Formula & Space group & System & Method & Remark & Result \\
\hline
NaLiTa$_2$O$_6$ & R3 & - & HSE06 & - & calculated band gap 5.0 eV \\
Li3TaO4 & P2/c & - & r2SCAN+rVV10 & - & net magnetic moment 0.0 μB per atom \\
BAs, doped with 10^18.25 cm⁻³ Be, grown at 900 °C with anion share 1 & - & - & VASP (PBEsol with hybrid band edges) & - & log10 of the holes per cm³ 18.09; acceptor level 0.0474 eV; supersaturation -0.462 eV \\
ZrGe$_2$N$_4$ & P-3m1 & - & r2SCAN+rVV10 & - & formation energy -0.7 eV per atom \\
NbSe$_2$I$_2$ & P-1 & - & HSE06+D3 & - & calculated least direct gap 1.74 eV; density 5.99 g/cm³; energy above competing phases -42 meV/atom \\
CdI & I4/mmm & (105) surface plane & r2SCAN+rVV10 & perhaps lowered by a distortion & surface energy 0.2 J/m² \\
AuGaO2 & R-3m & (01-12) surface & r2SCAN+rVV10 & - & ionization potential 4.9 eV \\
GaAs-based alloy (AlAs fraction: 6%, dopant: Zn, doping level: 10^19/cm³, growth temp.: 900 °C, anion share: 0.66) & - & - & HSE (33% exact exchange) defect energies in mass action & in holes, at the solubility limit & log10 of the doping limit per cm³ 20.14 \\
CsCaPd$_4$As$_4$ & P4/mmm & - & PBE & - & net magnetic moment 0.0 μB per atom \\
VFeAs2 & Pmn21 & (101) surface plane & RPBE & - & adsorption energy of H by RPBE -0.12 eV; adsorption energy of S by RPBE -0.93 eV; adsorption energy of H less that of S by RPBE 0.82 eV \\
Ga-doped Ge with a doping level of 10^20.1 cm⁻³ and a growth temperature of 575 °C & - & - & our DFT code (r2SCAN) & an upper limit & log10 of the compensating charge per cm³ 12 \\
LiMgFe$_4$P$_4$ & P-3m1 & - & r2SCAN & - & largest atomic moment 2.80 μB; magnetisation 0.00 T; size of the spin polarisation at Fermi level 0.0 %; lead of parallel spins over the best other order -144 meV per magnetic atom \\
BaLa$_2$Cu$_6$ & P6/mmm & - & r2SCAN & - & density 6.70 g/cm³; energy above competing phases 26 meV/atom; cohesive energy 3.82 eV/atom; states at Fermi level 0.58 per eV per atom \\
EuGd$_2$O$_4$Cl & I-4m2 & - & r2SCAN & the magnetic order is undecided & largest atomic moment 6.80 μB; magnetisation 0.00 T; lead of parallel spins over the best other order -4.5 meV per magnetic atom \\
ZrCuAl$_2$ & P4/mmm & - & r2SCAN & - & net magnetic moment 0.0 μB per atom \\
TaW (B$_2$) (W richness: 0) & - & - & PBE & - & mean surface energy 2.49 J/m²; spread of the work function 444 meV; mean surface stress 1.60 N/m \\
LaPtTl & P-62m & (11-21) surface plane & RPBE & - & adsorption energy of H by RPBE -0.25 eV \\
Li$_8$HgCd$_3$Cl$_{16}$ & Pm & - & r2SCAN+rVV10 & - & density 3.33 g/cm³; cohesive energy 3.10 eV/atom \\
CuGaS$_2$–CuAlS$_2$ mixed crystal with 39% CuAlS$_2$ and Mg impurities at a density of 10^19 cm⁻³ (growth conditions: 400 °C, anion share 1, copper share 1) & - & - & VASP (PBEsol) & - & log10 of the holes per cm³ 20.13; log10 of the compensating charge per cm³ 16.66; supersaturation 0.0808 eV \\
Pd$_2$CuSb & Fm-3m & (110) surface plane & PBE & - & surface energy 0.8 J/m² \\
Cs3LuAs2 & Ibam & - & r2SCAN & - & density 4.71 g/cm³; energy above competing phases -20 meV/atom; cohesive energy 2.88 eV/atom \\
CsPbBiF$_6$ & P2$_1$/m & - & r2SCAN & - & net magnetic moment 0.0 μB per atom \\
Bi$_2$MgGeO$_6$ & R3 & - & r2SCAN & - & volume 12 Å³ per atom \\
BaPr3Ni4 & P21/m & - & r2SCAN & 4f moments left out & net magnetic moment 0.0 μB per atom \\